At the hybrid DFT (HSE06) level, a cadmium-on-silver substitution (CdAg) in PtAg3 (space group Pm-3m) (sublattice concentration 1/24) (remark: doubtful: the k-mesh, or the interpolation on it, may be too coarse) shows a density of states within about 0.4 eV of the Fermi level of 0.207 states/eV per atom. At the DFT (r2SCAN) level, La2Pd2Al3GaGe2 (space group C2) shows a density of states within about 0.4 eV of the Fermi level of 0.246 states/eV per atom and an energy of mixing from LaPdGa2Ge and LaPdAl2Ge in the Imm2 structure of 8.705 meV/atom. At the MS1 level, Mg substituting for In (9-fold site) in Ni2AgIn (space group P-6m2) (1 in 9) shows a density of states within about 0.4 eV of the Fermi level of 0.957 states/eV per atom. At the vdW-DF3-opt2 level, Y3PdIn2Al3 (space group P31m) shows a density of states within about 0.4 eV of the Fermi level of 0.347 states/eV per atom. At the DFT (LDA) level, an oxygen-on-nitrogen substitution (ON) in Ca2IrInN (space group P4/mmm) (sublattice concentration 1/6) shows a density of states within about 0.4 eV of the Fermi level of 0.441 states/eV per atom. At the rVV10 level, Ta3Te5Se (space group Cm) shows a density of states within about 0.4 eV of the Fermi level of 0.419 states/eV per atom, a shear modulus (Hill average) of 23.91 GPa, a Young's modulus (Hill average) of 60.01 GPa, a highest zone-centre vibration of the computed cell of 225.3 cm⁻¹, an energy of mixing from TaTe2 and TaSe2 in the C2/m structure of 0.436 meV/atom and a Poisson's ratio (Hill average) of 0.255. According to DFT (r2SCAN), a tantalum-on-niobium substitution (TaNb) (site 2 of 6) in Nb6WCN6 (space group P3m1) (5.56% Ta doping) has a density of states within about 0.4 eV of the Fermi level of 0.135 states/eV per atom. According to r2SCAN+SOC, AgPd5Al9 (space group R3) has a density of states within about 0.4 eV of the Fermi level of 0.206 states/eV per atom. At the HISS level, a neutral Al vacancy (site 3 of 3) in Mg5Al9 (space group R-3m) (56-atom cell) shows a density of states within about 0.4 eV of the Fermi level of 0.346 states/eV per atom. According to SOGGA, Y substituting for La (20-fold site) in La3Pt8Ni (space group R-3m) (1 in 12) has a density of states within about 0.4 eV of the Fermi level of 0.696 states/eV per atom. At the r2SCAN+SOC level, Sn substituting for Mg (next to 2 Ca and 10 Mg) in CaMg14Hf (space group P-6m2) (1 in 28) shows a density of states within about 0.4 eV of the Fermi level of 0.490 states/eV per atom. According to DFT-PBEsol, Pd3Ni3Ge2Si (space group P31m) has a density of states within about 0.4 eV of the Fermi level of 0.303 states/eV per atom.